Computed values

formula  case  theory  remark  result
the aqueous cleavage of the Al-O bond of [C2H8AlO8]⁺ (SMILES O=C1[O][Al+:1](<-[OH2])(<-[OH2])(<-[OH2])(<-[OH2:2])[O]C1=O, between its mapped atoms) by water  3 further explicit waters, in pure water, water exchange  LC-ωPBE-D3(BJ)/SMD//B3LYP-D4  this method missed its lab check; the change with temperature is unreliable; ωB97M-V's barriers on metals are below measured ones  per-bond log10 TST rate (rate in s⁻¹) in water alone at T = 80 °C 7.9; per-bond log10 TST rate (rate in s⁻¹) in water alone at T = 160 °C 7.7
Si–O bond-breaking reaction of the SiO2 model cluster Si(OSiH3)(OH)2-OSiH3 with HF and AcOH in water  associative reaction path, 1 M etchant as a preformed complex, 3 added explicit waters  r2SCAN-D4/SMD//B3LYP-D4  this method missed its lab check; the change with temperature is unreliable  common logarithm of the transition-state theory (TST) rate per bond per second with 1 molar pre-associated etchant at 80 °C 4.2
reaction in which H2O2 oxidizes the Ge–Si bond of Ge(OSiH3)3-SiH3, a molecular model of SiGe underneath its native oxide, in water  explicit solvation by 3 extra waters, 1 molar etchant, oxidation in more than one elementary step  PBE0-D3(BJ)/SMD//B3LYP-D4  this method missed its lab check; the change with temperature is unreliable; ωB97M-V's barriers for Ge and SiGe are far above those from measured etch rates  log10 of the Eyring rate constant per bond (s⁻¹) at 80 °C and 1 M etchant 0.2
scission of the Si-N bond of Si(NH2)2F-N(SiH3)2 (a Si3N4 model cluster) by OH⁻ in aqueous solution  3 additional explicit water molecules, 1 M etchant, associative mechanism  r2SCAN-D4/SMD//B3LYP-D4  this method missed its lab check; the change with temperature is unreliable; probably overstates the barrier, as another protonated group would leave first; ωB97M-V's Si-N barriers are far below those from measured etch rates  log10 of the Eyring rate constant per bond (s⁻¹) at 80 °C and 1 M etchant 4.1
aqueous In(OH)F(H2O)-NHIn(OH)2(H2O) + F⁻ reaction (In–N cleavage, InN cluster model)  explicit solvation by 3 further H2O, 1 mol dm⁻³ etchant, mechanism in which the metal first coordinates the new ligand  r2SCAN-D4/SMD//B3LYP-D4  this method missed its lab check; the change with temperature is unreliable; the metal has fewer neighbors than in many solids, so may react far more easily than its film; the metal may hold too few waters; ωB97M-V's barriers on metals are below measured ones; forms with a further bridge, which can be much lower, were left out  log10 of the Eyring rate constant per bond (s⁻¹) at 80 °C and 1 M etchant 3.7
the aqueous cleavage of the In-O bond of In(OH)2(H2O)-OZn(OH)(H2O)2 (a cluster model of an oxide of In, Ga, Zn or Sn, such as IGZO or ITO) by H3PO4  3 further explicit waters, etchant at 1 mol/L, a path on which the metal first binds the new group  LC-ωPBE-D3(BJ)/SMD//B3LYP-D4  this method missed its lab check; the change with temperature is unreliable; the metal has fewer neighbors than in many solids, so may react far more easily than its film; the metal may hold too few waters; ωB97M-V's barriers on metals are below measured ones; forms with a further bridge, which can be much lower, were left out  log10 of the Eyring rate constant per bond (s⁻¹) at 80 °C and 1 M etchant 8.9; log10 of the Eyring rate constant per bond (s⁻¹) at 160 °C and 1 M etchant 9.7
scission of the Si-N bond of Si(OH)3-N(SiH3)2 (a Si3N4 model cluster) by H2F3⁻ in aqueous solution  3 additional explicit water molecules, 1 M etchant, associative mechanism  PBE0-D3(BJ)/SMD//B3LYP-D4  this method missed its lab check; the change with temperature is unreliable; ωB97M-V's Si-N barriers are far below those from measured etch rates  log10 of the Eyring rate constant per bond (s⁻¹) at 80 °C and 1 M etchant 2.3
scission of the Si–O bond in the borosilicate glass model cluster SiF3-OB(OH)2 by aqueous OH⁻  3 additional explicit water molecules, 1 M etchant, associative mechanism  PBE0-D3(BJ)/SMD//B3LYP-D4  this method missed its lab check; the change with temperature is unreliable  log10 of the Eyring rate constant per bond (s⁻¹) at 80 °C and 1 M etchant 3.5
aqueous cleavage of the Zn-O bond of Zn(OH)(H2O)2-OZn(OH)(H2O)2 (a cluster model of an oxide of In, Ga, Zn or Sn, such as IGZO or ITO) by F⁻  explicit solvation by 3 further H2O, 1 mol dm⁻³ etchant, mechanism in which the metal first coordinates the new ligand  LC-ωPBE-D3(BJ)/SMD//B3LYP-D4  this method missed its lab check; the change with temperature is unreliable; the metal has fewer neighbors than in many solids, so may react far more easily than its film; the metal may hold too few waters; ωB97M-V's barriers on metals are below measured ones; forms with a further bridge, which can be much lower, were left out  log10 of the Eyring rate constant per bond (s⁻¹) at 80 °C and 1 M etchant 6.0
aqueous reaction between the HF2⁻ anion and SiCl2(OH)-Cl that breaks the Si–Cl bond  3 additional explicit water molecules, 1 M etchant, associative mechanism  LC-ωPBE-D3(BJ)/SMD//B3LYP-D4  this method missed its lab check; the change with temperature is unreliable  log10 of the Eyring rate constant per bond (s⁻¹) at 80 °C and 1 M etchant 5.3
Al–O bond cleavage by HCl in the aluminum silicate cluster model Al(OH)2(H2O)-OSi(OH)3 in aqueous solution  microsolvated by 3 additional H2O, c(preassociated etchant) = 1 mol/L, entering ligand first adds to the metal center  ωB97M-V/C-PCM//B3LYP-D4  this method missed its lab check; the change with temperature is unreliable; the metal has fewer neighbors than in many solids, so may react far more easily than its film; the metal may hold too few waters; ωB97M-V's barriers on metals are below measured ones; forms with a further bridge, which can be much lower, were left out  common logarithm of the transition-state theory (TST) rate per bond per second with 1 molar pre-associated etchant at 80 °C 6.6
the aqueous cleavage of the Si-N bond of Si(CH3)(OH)2-NHSiH3 (a cluster model of SiCN) by OH⁻  3 further explicit waters, etchant at 1 mol/L, associative path  PBE0-D3(BJ)/SMD//B3LYP-D4  this method missed its lab check; the change with temperature is unreliable; ωB97M-V's Si-N barriers are far below those from measured etch rates  log10 of the Eyring rate constant per bond (s⁻¹) at 80 °C and 1 M etchant 1.0